crystal & system & theory & remark & ΔE$_B$(Hf 4f7/2) relative to the substrate line [eV] \\
\hline
hydroxylated monoclinic HfO$_2$($\bar{1}$11) surface (2.3 terminal OH/nm², 2.3 bridging OH/nm²) & Hf atom (bonded to 4 I, and to O of the surface) of intact adsorbed HfI4, θ = 0.76 nm⁻² & PBEsol ΔSCF on r²SCAN+rVV10 geometries & its lab check passed, but had no case like this; at best metastable, as a reacted form is lower; a bond of the surface opens; less sure for a transition metal in a compound & 0.77 \\